Simulation summary

## adsorbed SiN(CH₃)₂ on silicon-terminated MoSi₂(10-11) (hexagonal polymorph)
rev-vdW-DF2 results
remark: this method missed its lab check
ΔEf [CH₄(g)/NH₃(g)/SiH₄(g)/H₂(g) reference]: 0.17 eV

## Ru(CH2C(CH)CH2)(cymene) adsorbed on Ru(0001), cymene: p-cymene
rev-vdW-DF2 results
remark: this method missed its lab check
formation energy relative to Ru(s), CH₄(g) and H₂(g): 10.29 eV

## Ru(CH3C(O)CC(CH3)O)(acac) adsorbed on Ru/Si-terminated CsCl-type RuSi(110), acac: acetylacetonate
optB88-vdW//rev-vdW-DF2 results
remark: the same calculation in rev-vdW-DF2 missed its lab check
formation energy relative to Ru(s), CH₄(g), H₂O(g) and H₂(g): 9.80 eV

## ZnCl adsorbed on Zn-precovered Rh(111) with 11.9 Zn atoms per nm², supercell area of 1.01 nm²
optB88-vdW//rev-vdW-DF2 results
remark: the same calculation in rev-vdW-DF2 missed its lab check on clean surfaces; the surface itself rearranges
formation energy relative to Zn(s), HCl(g) and H₂(g): -2.51 eV
adsorption energy difference from the bare surface (positive if weaker): -0.77 eV